First-principles data

compound & symmetry & case & method & result \\
\hline
Hf2NbMo3 & R-3m & +2% biaxial strain in the (0001) plane, other dimensions held & PET-MAD-S 1.6 (machine-learned potential) & ΔE vs. the undeformed cell 17.04 meV/atom; half-trace of the in-plane stress tensor (compression negative) 6.544 GPa \\
LaZr2Ir2 & I4/mmm & - & DFT (r2SCAN) & DOS within ~0.2 eV of E$_{F}$ 0.741 states/eV per atom \\